{"formula": "VRh3", "sg": "Pm-3m", "case": "Mo substituting for V, 1 in 8", "xc": "r2SCAN+SOC", "substitution energy [eV]": 0.8}
{"formula": "monoclinic Ag3In2GaSe6", "sg": "C2, no. 5", "case": "Zn substituting for In (site 1 of 3), 1 out of 4", "xc": "PET-OMat-S (machine-learned potential)", "substitution energy [eV]": 0.3}
{"formula": "rhombohedral Fr3Cu3As2", "sg": "R-3m, no. 166", "case": "C substituting for As, 1 out of 8", "xc": "r2SCAN+D3(BJ)", "substitution energy [eV]": 3.7}
{"formula": "trigonal BaGaP2O8", "sg": "P-3, no. 147", "case": "Sb substituting for P, 1 out of 6", "xc": "r2SCAN", "substitution energy [eV]": 5.5}
{"formula": "ZrGaSe", "sg": "P4/nmm", "case": "S substituting for Se, 1 in 8", "xc": "HSE06", "substitution energy [eV]": -0.3}
{"formula": "trigonal WVS3Se", "sg": "P3m1, no. 156", "case": "Sb substituting for S (site 1 of 6), 1 out of 18", "xc": "BEEF-vdW", "substitution energy [eV]": 2.6}
{"formula": "ilmenite-type zinc metagermanate", "case": "Nb substituting for Ge, 1 out of 8", "xc": "LDA", "remark": "doubtful: it includes the strain energy of another functional's geometry", "substitution energy [eV]": -1.2}
{"formula": "epsilon-titanium monoxide", "case": "Rh substituting for Ti (3-fold site), 1 out of 18", "xc": "r2SCAN", "substitution energy [eV]": 3.9}
{"formula": "monoclinic ordered Si0.5Ge0.25Sn0.25", "sg": "P2/m, no. 10", "case": "Al substituting for Si (next to 1 Ge and 3 Si), 1 out of 16", "xc": "r2SCAN+SOC", "substitution energy [eV]": -0.4}
{"formula": "CsHSe", "sg": "R3m", "case": "Sb substituting for Se, 1 in 16", "xc": "r2SCAN", "substitution energy [eV]": 2.6}
{"formula": "tetragonal WPt12Al3", "sg": "P4/mmm, no. 123", "case": "Pb substituting for Al (site 1 of 2), 1 out of 6", "xc": "PBEsol", "substitution energy [eV]": 2.9}
{"formula": "triclinic Cd2Zn4SeTe5", "sg": "P1, no. 1", "case": "B substituting for Zn (site 1 of 4), 1 out of 8", "xc": "PBEsol+D3(BJ)", "remark": "doubtful: it includes the strain energy of another functional's geometry", "substitution energy [eV]": 2.9}
{"formula": "monoclinic Ag8Sn3", "sg": "C2/m, no. 12", "case": "Sb substituting for Sn (next to 11 Ag and 1 Sn), 1 out of 9", "xc": "r2SCAN", "substitution energy [eV]": 0.1}
{"formula": "triclinic Ga4Al4NP7", "sg": "P1, no. 1", "case": "In substituting for Ga (site 1 of 4), 1 out of 8", "xc": "r2SCAN+D4", "substitution energy [eV]": 0.6}
{"formula": "MAX-phase niobium gallium carbide", "case": "Ge substituting for C, 1 out of 8", "xc": "r2SCAN+D3(BJ)", "substitution energy [eV]": 4.2}
{"formula": "2H-silver aluminate", "case": "B substituting for Al, 1 out of 8", "xc": "PBEsol", "substitution energy [eV]": 4.0}
{"formula": "tetragonal Sr2Pt4CuAl3", "sg": "P-4m2, no. 115", "case": "Zn substituting for Al (4-fold site), 1 out of 12", "xc": "r2SCAN+rVV10+SOC", "remark": "doubtful: it includes the strain energy of another functional's geometry", "substitution energy [eV]": 0.6}
{"formula": "Ti2NbB4", "sg": "Immm", "case": "Zr substituting for Nb, 1 in 5", "xc": "r2SCAN", "substitution energy [eV]": 0.0}
{"formula": "wurtzite-stannite copper cadmium tin sulfide", "case": "P substituting for S (site 1 of 3), 1 out of 16", "xc": "r2SCAN", "substitution energy [eV]": 1.3}
{"formula": "trigonal Zr5Te6", "sg": "P-3m1, no. 164", "case": "Br substituting for Te (site 3 of 3), 1 out of 18", "xc": "PET-MAD-S 1.6 (machine-learned potential)", "substitution energy [eV]": 0.1}
{"formula": "1T-PtSe2", "sg": "P-3m1", "case": "Be substituting for Pt, 1 in 9", "xc": "SevenNet-0 (machine-learned potential)", "remark": "doubtful: it includes the strain energy of another functional's geometry", "substitution energy [eV]": 0.1}
{"formula": "tetragonal Ni2GaSi", "sg": "P4/mmm, no. 123", "case": "Zn substituting for Ni, 1 out of 16", "xc": "r2SCAN", "substitution energy [eV]": 2.2}
{"formula": "rhombohedral copper(III) fluoride", "sg": "R-3c, no. 167", "case": "Au substituting for Cu, 1 out of 8", "xc": "LAK", "remark": "doubtful: it includes the strain energy of another functional's geometry", "substitution energy [eV]": 1.6}
{"formula": "YRu2CP", "sg": "C2/c", "case": "La substituting for Y, 1 in 6", "xc": "SevenNet-0 (machine-learned potential)", "substitution energy [eV]": 0.2}
{"formula": "HfNiAl5", "sg": "P4/mmm", "case": "Sc substituting for Hf, 1 in 4", "xc": "PET-OMAD-S (machine-learned potential)", "substitution energy [eV]": -0.5}
{"formula": "ScNi2Al2", "sg": "P4/nmm", "case": "Ta substituting for Sc, 1 in 8", "xc": "MACE-MPA-0 (machine-learned potential)", "substitution energy [eV]": 1.4}
{"formula": "monoclinic AuCu7Sn8", "sg": "P2/m, no. 10", "case": "In substituting for Sn (site 3 of 3), 1 out of 16", "xc": "HSE06", "substitution energy [eV]": -0.1}
{"formula": "trigonal Mg3Ru3Ga2B", "sg": "P31m, no. 157", "case": "Pb substituting for Mg, 1 out of 9", "xc": "optB88-vdW", "remark": "doubtful: it includes the strain energy of another functional's geometry", "substitution energy [eV]": 1.9}
{"formula": "triclinic Ge5Si2C9", "sg": "P1, no. 1", "case": "Sb substituting for Ge (site 2 of 5), 1 out of 15", "xc": "r2SCAN", "substitution energy [eV]": 1.6}
{"formula": "orthorhombic Mn3B2O6", "sg": "Pnnm, no. 58", "case": "N substituting for O (site 2 of 2), 1 out of 24", "xc": "PBEsol", "remark": "not the ground state", "substitution energy [eV]": 2.8}
{"formula": "tetragonal ordered ZnGe0.5Si0.5N2", "sg": "I-4, no. 82", "case": "Bi substituting for Ge, 1 out of 4", "xc": "WC", "remark": "doubtful: it includes the strain energy of another functional's geometry", "substitution energy [eV]": 4.3}
{"formula": "hexagonal La2LuScO6", "sg": "P-6m2, no. 187", "case": "Cl substituting for O (next to 3 Lu), 1 out of 24", "xc": "SevenNet-0 (machine-learned potential)", "remark": "doubtful: the cell, or its vacuum, may be too small for this result", "substitution energy [eV]": 3.3}